{"formula": "rhombohedral AlCu4CoRu2", "sg": "R3m, #160", "case": "Pb replacing Al, site fraction 1/4", "xc": "DFT-LDA", "density of states within about 0.4 eV of the Fermi energy [states/eV per atom]": 0.863, "spin polarisation of the electronic states near the Fermi level [%]": -16.30, "net spin magnetic moment per cell [Bohr magnetons]": 8.089, "maximum local spin moment [Bohr magnetons]": 1.442}
{"formula": "monoclinic SnPd5Mg6", "sg": "C2/m, #12", "xc": "OFR2", "density of states within about 0.4 eV of the Fermi energy [states/eV per atom]": 0.354}
{"formula": "Ag2AlF5", "sg": "Immm", "case": "(010) surface, 14.0 Å film", "xc": "SOGGA", "IP [eV]": 6.8}
{"formula": "monoclinic Bi2S3O12", "sg": "C2/c, #15", "xc": "SevenNet-l3i5+D3(BJ) (machine-learned potential)", "enthalpy of formation [eV/atom]": -1.5, "lab value": "Bi2S3O12 (phase not stated): formation enthalpy = -1.5512 eV/atom (298 K)"}
{"formula": "hexagonal In3Ti2Hf3 (11-20) surface", "sg": "P6_3/mcm, #193", "case": "t_film = 8.2 Å", "xc": "HSE12s", "computed electronic band gap [eV]": 0.0}
{"formula": "monoclinic Hg3Pb3SeS5", "sg": "Cm, #8", "xc": "r2SCAN meta-GGA", "enthalpy of formation [eV/atom]": -0.4}
{"formula": "tetragonal NiRu2Mo", "sg": "P4/mmm, #123", "xc": "HSE06 hybrid DFT", "density of states within about 0.4 eV of the Fermi energy [states/eV per atom]": 0.488}
{"formula": "rhombohedral HNiOF", "sg": "R3m, #160", "case": "neutral O vacancy defect, 28-atom simulation cell", "xc": "DFT (PBEsol)", "net spin magnetic moment per cell [Bohr magnetons]": 12, "maximum local spin moment [Bohr magnetons]": 1.595}
{"formula": "tetragonal Sn2Ru", "sg": "I4/mcm, #140", "case": "Cd replacing Ru, site fraction 1/8", "xc": "DFT (PBEsol)", "substitution energy [eV]": 0.4}
{"formula": "triclinic Ga2Ni3Ba (001) surface", "sg": "P-1, #2", "case": "t_film = 13.9 Å", "xc": "SOGGA", "work function [eV]": 3.1}
{"formula": "hexagonal Ti4C2SbP", "sg": "P-6m2, #187", "xc": "PET-MAD-S 1.6 (machine-learned potential)", "mean atomic volume [Å^3/atom]": 14}
{"formula": "Cd3SSeTe", "sg": "P63mc", "case": "(10-10) surface, 11.3 Å film", "xc": "HSE06 hybrid DFT", "specific surface energy [J/m^2]": 0.2}
{"formula": "monoclinic HgCdMgTe3 (010) surface", "sg": "Cm, #8", "case": "t_film = 6.9 Å", "xc": "HSE06 hybrid DFT", "mean distance to the closest neighbouring atom [Å]": 2.770, "z_max − z_min of the slab's atomic positions [Å]": 5.060, "shortest interatomic distance [Å]": 2.736}
{"formula": "trigonal NbHf2C3", "sg": "P-3m1, #164", "case": "neutral C vacancy defect (next to 3 Hf and 3 Nb), 24-atom simulation cell", "xc": "LAK", "density of states within about 0.4 eV of the Fermi energy [states/eV per atom]": 0.234}
{"formula": "tetragonal Co2BaN2 (101) surface", "sg": "I4/mcm, #140", "case": "t_film = 5.0 Å", "xc": "r2SCAN meta-GGA", "work function [eV]": 3.2}
{"formula": "monoclinic Ag2Ca3Ge4", "sg": "C2/m, #12", "case": "Ga replacing Ge (3-fold site), site fraction 1/12", "xc": "PET-OMat-S (machine-learned potential)", "substitution energy [eV]": 0.1}